NaBiNb4O4F16 (C2, No. 5) was studied in r2SCANh, where its static dielectric constant equals 16.3.